[LDA] monoclinic Ge2BiSb3Te8 (Pm, No. 6), ultrathin sheet, 1 layer (remark: doubtful: the gap is so narrow that the bands may be inverted): hole mass (harmonic mean over directions) = 0.342 m_e
[SCAN] orthorhombic Rb2Sn2Cl5Br (Cmmm, No. 65): hole mass (harmonic mean over directions) = 0.092 m_e
[PBEsol+D3(BJ)] monoclinic ordered SnS1.5Se0.5 (Cm, No. 8): hole mass (harmonic mean over directions) = 0.840 m_e
[GFN1-xTB (tight binding)] monoclinic B2PN (Cm, No. 8): hole mass (harmonic mean over directions) = 0.713 m_e, shear modulus (Hill average) = 179.4 GPa, Young's modulus (Hill average) = 427.6 GPa, highest zone-centre vibration of the computed cell = 942.6 cm⁻¹, energy of mixing from BN and BP in the P63mc structure = 473.1 meV/atom, Poisson's ratio (Hill average) = 0.192
[LDA (VWN)] monoclinic Ca4SnPbO8 (P2/m, No. 10) (remark: doubtful): hole mass (harmonic mean over directions) = 2.482 m_e
[MS2] monoclinic Zr2SnGeSi2N8 (Pm, No. 6) (remark: doubtful): hole mass (harmonic mean over directions) = 1.598 m_e
[GGA-PBEsol] monoclinic Cs2NbSbW2O12 (C2/m, No. 12): hole mass (harmonic mean over directions) = 1.749 m_e, highest zone-centre vibration of the computed cell = 934.9 cm⁻¹
[r²SCAN] rhombohedral LaSc2GaO6 (R3, No. 146): hole mass (harmonic mean over directions) = 1.821 m_e
[PBEsol+D3] monoclinic BiSbSe2Te (C2/m, No. 12), ultrathin sheet, 1 layer (remark: doubtful): hole mass (harmonic mean over directions) = 0.536 m_e
[PW91] tetragonal Lu2Si4TaNbO16 (P-4m2, No. 115): hole mass (harmonic mean over directions) = 4.164 m_e
[vdW-DF2] monoclinic molybdenum dibromide dioxide (Cc, No. 9), ultrathin sheet, 2 layers (remark: doubtful): hole mass (harmonic mean over directions) = 1.259 m_e
[PBEsol+D3] trigonal ordered InSe0.5S0.5 (P-3m1, No. 164), ultrathin sheet, 3 layers: hole mass (harmonic mean over directions) = 2.062 m_e